Computed values

Formula; Space group; Method; Largest atomic magnetic moment [μB]; Magnetization [T]; Absolute spin polarisation at the Fermi level [%]; Energy of the lowest non-ferromagnetic order relative to the ferromagnetic state [meV per magnetic atom]
GaMnMg₂LaP₄; Cm, No. 8; r²SCAN+rVV10; 3.85; 0.00; 0.00; -403